Relaxed structures from a DFT study of the reaction AsH3(g) → AsH2* + H* (dissociative adsorption; AsH2 goes to the Al atom and H to the N atom) at two top atoms that face each other across a trough (bare Al and bare N) on clean AlN(10-10)

They can include metastable forms, forms that only their symmetry keeps from distorting, and reference structures, such as a clean host or a free molecule. Many lattices were held, and may come from another functional. Learned potentials proposed many of the starting structures, and made any amorphous part.

A slab (48 Al, 1 As, 19 H and 48 N atoms), relaxed in r2SCAN+rVV10 with the first 48 atoms held:
116
Lattice="12.4152 0 0 0 9.9456 0 0 0 25" pbc="T T F"
H 0 4.48 6
H 3.104 4.48 6
H 6.208 4.48 6
H 9.311 4.48 6
H 0 9.453 6
H 3.104 9.453 6
H 6.208 9.453 6
H 9.311 9.453 6
H 0 2.213 6.542
H 3.104 2.213 6.542
H 6.208 2.213 6.542
H 9.311 2.213 6.542
H 0 7.186 6.542
H 3.104 7.186 6.542
H 6.208 7.186 6.542
H 9.311 7.186 6.542
Al 0 0 7.501
Al 3.104 0 7.501
Al 6.208 0 7.501
Al 9.311 0 7.501
N 0 1.898 7.501
N 3.104 1.898 7.501
N 6.208 1.898 7.501
N 9.311 1.898 7.501
Al 0 4.973 7.501
Al 3.104 4.973 7.501
Al 6.208 4.973 7.501
Al 9.311 4.973 7.501
N 0 6.871 7.501
N 3.104 6.871 7.501
N 6.208 6.871 7.501
N 9.311 6.871 7.501
Al 1.552 2.486 8.397
Al 4.656 2.486 8.397
Al 7.76 2.486 8.397
Al 10.863 2.486 8.397
N 1.552 4.385 8.397
N 4.656 4.385 8.397
N 7.76 4.385 8.397
N 10.863 4.385 8.397
Al 1.552 7.459 8.397
Al 4.656 7.459 8.397
Al 7.76 7.459 8.397
Al 10.863 7.459 8.397
N 1.552 9.357 8.397
N 4.656 9.357 8.397
N 7.76 9.357 8.397
N 10.863 9.357 8.397
N 1.557 1.874 10.179
N 4.655 1.87 10.173
N 7.755 1.874 10.179
N 10.864 1.871 10.176
Al 1.553 4.933 10.196
Al 4.656 4.933 10.196
Al 7.758 4.933 10.196
Al 10.863 4.934 10.196
N 1.551 6.844 10.175
N 4.656 6.844 10.174
N 7.761 6.844 10.175
N 10.863 6.846 10.177
Al 1.553 9.911 10.196
Al 4.656 9.911 10.193
Al 7.758 9.911 10.195
Al 10.863 9.908 10.198
Al 0.003 2.477 11.041
Al 9.31 2.477 11.04
Al 3.103 7.447 11.039
Al 6.208 7.446 11.038
Al 0.001 7.451 11.041
Al 9.311 7.451 11.041
Al 3.116 2.479 11.059
Al 6.195 2.479 11.056
N -0.001 4.362 11.087
N 3.103 4.364 11.083
N 6.209 4.364 11.083
N 9.312 4.362 11.088
N 0.002 9.336 11.09
N 3.106 9.332 11.087
N 6.207 9.332 11.085
N 9.31 9.335 11.09
N 0 1.847 12.875
N 9.313 1.847 12.874
N 3.113 1.851 12.879
N 6.199 1.851 12.873
N 0 6.822 12.874
N 3.102 6.82 12.869
N 6.21 6.82 12.87
N 9.311 6.821 12.875
Al 3.104 9.9 12.946
Al 6.207 9.9 12.943
Al 0.002 4.921 12.956
Al 3.115 4.913 12.953
Al 6.196 4.912 12.954
Al 9.308 4.92 12.958
Al 0.003 9.895 12.961
Al 9.31 9.895 12.961
Al 1.558 2.592 13.501
Al 7.754 2.59 13.497
Al 10.864 2.593 13.512
Al 1.554 7.562 13.509
Al 4.656 7.552 13.506
Al 7.758 7.564 13.509
Al 10.863 7.562 13.514
Al 4.657 2.564 13.66
N 1.554 4.341 13.724
N 4.655 4.347 13.728
N 7.756 4.338 13.728
N 10.863 4.343 13.726
N 1.558 9.313 13.737
N 4.657 9.306 13.74
N 7.753 9.314 13.736
N 10.864 9.312 13.729
As 4.714 1.396 15.973
H 5.896 0.521 16.257
H 3.612 0.463 16.366
H 4.756 2.239 17.23

A slab (48 Al, 1 As, 19 H and 48 N atoms), relaxed in r2SCAN+rVV10 with the first 48 atoms held:
116
Lattice="12.4152 0 0 0 9.9456 0 0 0 25" pbc="T T F"
H 0 4.48 6
H 3.104 4.48 6
H 6.208 4.48 6
H 9.311 4.48 6
H 0 9.453 6
H 3.104 9.453 6
H 6.208 9.453 6
H 9.311 9.453 6
H 0 2.213 6.542
H 3.104 2.213 6.542
H 6.208 2.213 6.542
H 9.311 2.213 6.542
H 0 7.186 6.542
H 3.104 7.186 6.542
H 6.208 7.186 6.542
H 9.311 7.186 6.542
Al 0 0 7.501
Al 3.104 0 7.501
Al 6.208 0 7.501
Al 9.311 0 7.501
N 0 1.898 7.501
N 3.104 1.898 7.501
N 6.208 1.898 7.501
N 9.311 1.898 7.501
Al 0 4.973 7.501
Al 3.104 4.973 7.501
Al 6.208 4.973 7.501
Al 9.311 4.973 7.501
N 0 6.871 7.501
N 3.104 6.871 7.501
N 6.208 6.871 7.501
N 9.311 6.871 7.501
Al 1.552 2.486 8.397
Al 4.656 2.486 8.397
Al 7.76 2.486 8.397
Al 10.863 2.486 8.397
N 1.552 4.385 8.397
N 4.656 4.385 8.397
N 7.76 4.385 8.397
N 10.863 4.385 8.397
Al 1.552 7.459 8.397
Al 4.656 7.459 8.397
Al 7.76 7.459 8.397
Al 10.863 7.459 8.397
N 1.552 9.357 8.397
N 4.656 9.357 8.397
N 7.76 9.357 8.397
N 10.863 9.357 8.397
N 1.564 1.874 10.187
N 4.656 1.872 10.173
N 7.749 1.873 10.183
N 10.862 1.873 10.183
Al 1.549 4.929 10.191
Al 4.656 4.929 10.193
Al 7.763 4.93 10.19
Al 10.863 4.932 10.195
N 1.547 6.846 10.17
N 4.655 6.846 10.173
N 7.765 6.846 10.17
N 10.863 6.845 10.174
Al 1.554 9.916 10.197
Al 4.656 9.922 10.187
Al 7.758 9.916 10.197
Al 10.863 9.91 10.2
Al 3.097 7.448 11.024
Al 6.214 7.446 11.023
Al 9.314 7.451 11.041
Al 12.412 7.451 11.04
Al 0.006 2.476 11.051
Al 3.128 2.478 11.084
Al 6.187 2.479 11.08
Al 9.302 2.475 11.054
N 3.099 4.361 11.066
N 6.212 4.363 11.064
N 9.313 4.361 11.081
N 12.414 4.361 11.082
N 0.005 9.336 11.092
N 3.119 9.335 11.102
N 6.192 9.332 11.099
N 9.306 9.337 11.093
N 3.072 6.819 12.836
N 6.239 6.819 12.835
N 0.005 1.847 12.89
N 9.302 1.848 12.894
N 3.142 1.863 12.911
N 6.175 1.861 12.893
Al 3.096 4.906 12.918
Al 6.216 4.906 12.917
Al 9.31 4.914 12.95
N 9.316 6.818 12.869
N 12.41 6.818 12.869
Al 3.067 9.925 12.928
Al 6.245 9.925 12.922
Al -0.001 4.915 12.951
Al -0.001 9.896 12.968
Al 9.311 9.897 12.97
Al 1.571 2.586 13.53
Al 7.734 2.584 13.545
Al 10.862 2.589 13.526
Al 4.656 7.366 13.506
Al 1.54 7.557 13.506
Al 7.771 7.556 13.507
Al 10.862 7.556 13.518
N 1.552 4.34 13.711
N 7.758 4.341 13.708
N 10.863 4.34 13.72
N 4.656 4.439 13.684
N 4.656 9.201 13.748
N 1.561 9.306 13.736
N 7.749 9.305 13.735
N 10.863 9.305 13.731
Al 4.667 2.621 13.857
H 4.653 9.529 14.721
As 4.861 1.689 16.163
H 6.265 2.283 16.253
H 4.239 2.903 16.823
